First-principles data

DFT (r2SCAN) run on amorphous yttrium hafnium silicon oxynitride (Y0.67Hf0.25Si0.08O1.382N0.188) (remark: a learned potential made the glass) finished: DC dielectric constant = 17.9
r2SCAN+rVV10 run on amorphous aluminum silicon yttrium oxynitride (Al0.52Si0.3Y0.18O1.348N0.201) (remark: a learned potential made the glass) finished: mass density = 3.366 g/cm³, modulus of elasticity in tension = 114 GPa, average cation coordination number = 4.59, average bond length = 1.890 Å, formation energy E_f = -2.99 eV/atom
r2SCAN with HSE06's shift run on amorphous Te0.58Sb0.3Ge0.12 (remark: a learned potential made the glass) finished: index of refraction at 1550 nm = 4.882
r2SCAN with HSE06's shift run on amorphous silicon magnesium boron oxynitride (Si0.72Mg0.23B0.05O0.819N0.618) (remark: a learned potential made the glass) finished: computed Tauc band gap = 5.36 eV, index of refraction at 633 nm = 1.743